magnesium zirconate in R-3, (11-20) surface, 5.3 Å film by r²SCAN+SOC → theoretical E<sub>g</sub> (direct) 4.721 eV
YSc2N3 in Pmmn by HISS → theoretical E<sub>g</sub> (direct) 1.512 eV
SrSn<sub>2</sub>Te<sub>3</sub> in Immm by DFT (PBEsol) → theoretical E<sub>g</sub> (direct) 0.714 eV
Mg2CdZnO4 in P3m1 by r²SCAN+D3(BJ) → theoretical E<sub>g</sub> (direct) 1.272 eV
YbAl<sub>2</sub>Ge<sub>2</sub> in P-3m1, (0001) surface, 6.7 Å film by HSE12s+SOC (remark: doubtful) → theoretical E<sub>g</sub> (direct) 1.342 eV
In<sub>3</sub>P<sub>2</sub>As in C2, (100) surface, 6.3 Å film by evGW0@r²SCAN → theoretical E<sub>g</sub> (direct) 1.815 eV
Ca<sub>2</sub>PtO<sub>4</sub> in Pbam, (100) surface, 11.4 Å film by HISS+SOC → theoretical E<sub>g</sub> (direct) 2.267 eV
SrCaSi in F-43m, (110) surface, 5.2 Å film by HSE06 hybrid DFT → theoretical E<sub>g</sub> (direct) 0.928 eV
AgAlO2, (100) film, about 11 Å thick, with Cu for the outermost Ag by DFT (PBEsol) → theoretical E<sub>g</sub> (direct) 0.668 eV
SrScCuSeTe<sub>2</sub> in Cmcm, (110) surface, 4.0 Å film by HSE06 hybrid DFT → theoretical E<sub>g</sub> (direct) 1.769 eV
BaIn<sub>2</sub>Te<sub>4</sub> in I422, (100) surface, 8.5 Å film by HISS → theoretical E<sub>g</sub> (direct) 2.542 eV
K<sub>2</sub>SCl<sub>4</sub>Br<sub>2</sub> in I4/m, (101) surface, 11.3 Å film by HSEsol → theoretical E<sub>g</sub> (direct) 2.782 eV